Calculated properties

At the HISS level, near-interfacial In_i defect in an a-HfO2/a-In3GaZn2O8 stack (distance 0.7 Å into a-In3GaZn2O8 from interface 1, bonding: 5 O (q = +3), 1 Hf + 3 O + 1 Zn (q = +1)) (remark: one site in one model; a metastable level in HSE06; the glass itself may hold the carrier; the same calculation in HSE06 missed its lab check) shows a transition level above valence band of amorphous In3GaZn2O8 (+2/+1) of 2.35 eV.
According to TASK, carbon on the oxygen site with added hydrogen near the interface of a-Al2O3 on a-In3GaZn2O8 (within non-crystalline Al2O3, 0.3 Å from interface no. 1) (remark: one site in one model; a metastable level in HSE06; the glass itself may hold the carrier; includes a wider rearrangement of the stack; its depth differs with its charge; the same calculation in HSE06 missed its lab check) has a transition level above valence band of amorphous In3GaZn2O8 (+4/+3) of 0.82 eV and a transition level above valence band of amorphous In3GaZn2O8 (+2/+1) of 1.83 eV.